Calculated properties

formula  symmetry  system  method  remark  result
ordered ScP0.5As0.5  #166  -  r2SCAN meta-GGA  -  density of states N(E) averaged over approximately EF ± 0.2 eV 0.110 states/eV per atom; Voigt–Reuss–Hill shear modulus 64.79 GPa; E_Hill 158.9 GPa; elastic stiffness coefficient c11 178.2 GPa; elastic stiffness coefficient c12 49.92 GPa; elastic stiffness coefficient c13 61.76 GPa
UNI  P4/nmm  -  DFT-LDA  doubtful  density of states N(E) averaged over approximately EF ± 0.2 eV 1.922 states/eV per atom; spin polarization near the Fermi level 99.82 %
HfZrW2Si4  #47  -  GGA-PBEsol  -  density of states N(E) averaged over approximately EF ± 0.2 eV 0.559 states/eV per atom
Co2Ag3Al3  P4/mmm  at 5 GPa  DFT-LDA  -  density of states N(E) averaged over approximately EF ± 0.2 eV 0.520 states/eV per atom; spin polarization near the Fermi level 4.60 %; maximum local spin moment 0.240 Bohr magnetons
VCo3  #221  (001) plane strained biaxially by +0.8%  MS2  -  density of states N(E) averaged over approximately EF ± 0.2 eV 0.529 states/eV per atom; avg. Fermi velocity vF 3.192 10⁵ m/s
Ag3Al5  #8  (001) plane strained biaxially by -1%  HSE06 hybrid DFT  -  density of states N(E) averaged over approximately EF ± 0.2 eV 0.211 states/eV per atom; strain energy 1.570 meV/atom; average in-plane stress (tensile positive) -1.325 GPa
CaZnGe  #194  -  HSE06 hybrid DFT  -  density of states N(E) averaged over approximately EF ± 0.2 eV 0.104 states/eV per atom; Voigt–Reuss–Hill shear modulus 44.40 GPa; E_Hill 104.1 GPa; elastic stiffness coefficient c11 151.5 GPa; elastic stiffness coefficient c12 31.60 GPa; elastic stiffness coefficient c13 22.01 GPa
NiCu3Al  I4mm  at 7.5 GPa  SG4  -  density of states N(E) averaged over approximately EF ± 0.2 eV 0.422 states/eV per atom
Y6C2N  #12  -  r2SCAN meta-GGA  -  density of states N(E) averaged over approximately EF ± 0.2 eV 0.676 states/eV per atom
Ir2NiCu2Al5  #8  +3% biaxial strain in (010), no Poisson relaxation  HSE12s  -  density of states N(E) averaged over approximately EF ± 0.2 eV 0.290 states/eV per atom
V2PdCu  P4/mmm  +4.5% shear strain between [001] and [110]  GGA-PBEsol  -  density of states N(E) averaged over approximately EF ± 0.2 eV 0.981 states/eV per atom; avg. Fermi velocity vF 3.119 10⁵ m/s; strain energy 10.11 meV/atom; shearing stress (τ) 5.556 GPa
AgLaPt2Al2  #164  lattice fixed to that of MgLaPt2Al2  LAK  -  density of states N(E) averaged over approximately EF ± 0.2 eV 0.517 states/eV per atom
CrIr  #123  -  MS2  -  density of states N(E) averaged over approximately EF ± 0.2 eV 0.767 states/eV per atom; avg. Fermi velocity vF 4.817 10⁵ m/s
AuGeSb  #216  uniaxial [110] strain of +3%, laterally clamped  r2SCAN meta-GGA  -  density of states N(E) averaged over approximately EF ± 0.2 eV 0.264 states/eV per atom; avg. Fermi velocity vF 7.533 10⁵ m/s; strain energy 5.981 meV/atom; σ_uniaxial (tensile > 0) 2.727 GPa
Ta4InC2As  #187  -  GGA-PBEsol  -  density of states N(E) averaged over approximately EF ± 0.2 eV 0.367 states/eV per atom; Voigt–Reuss–Hill shear modulus 117.7 GPa; E_Hill 297.1 GPa; elastic stiffness coefficient c11 340.2 GPa; elastic stiffness coefficient c12 102.8 GPa; elastic stiffness coefficient c13 165.1 GPa
Hf2TaTe6  #12  -  r2SCAN+D3(BJ)-ATM  -  density of states N(E) averaged over approximately EF ± 0.2 eV 0.417 states/eV per atom
Ni2AgCu2In  P3m1  -  r2SCAN meta-GGA  -  density of states N(E) averaged over approximately EF ± 0.2 eV 0.461 states/eV per atom
NbAu  #123  -  DFT-LDA  -  density of states N(E) averaged over approximately EF ± 0.2 eV 0.864 states/eV per atom; avg. Fermi velocity vF 5.246 10⁵ m/s
L12-ordered Au3Cu  -  -  HSE06 hybrid DFT  doubtful  density of states N(E) averaged over approximately EF ± 0.2 eV 0.286 states/eV per atom
Hf3Ta2Co2  #12  -  AM05  -  density of states N(E) averaged over approximately EF ± 0.2 eV 0.828 states/eV per atom
Sc6PtS2  #189  -  HSE06 hybrid DFT  -  density of states N(E) averaged over approximately EF ± 0.2 eV 0.725 states/eV per atom
Ga2PtNiN  #123  under 10 GPa pressure  DFT-LDA  -  density of states N(E) averaged over approximately EF ± 0.2 eV 0.370 states/eV per atom
SrNiRuGe2  I-4m2  -0.8% biaxial strain in the (100) plane  r2SCAN meta-GGA  -  density of states N(E) averaged over approximately EF ± 0.2 eV 0.330 states/eV per atom; strain energy 1.217 meV/atom; average in-plane stress (tensile positive) -1.191 GPa
orthorhombic nickel germanide  #62  shear strain of +2.25% between the [010] and [100] directions  OFR2  -  density of states N(E) averaged over approximately EF ± 0.2 eV 0.320 states/eV per atom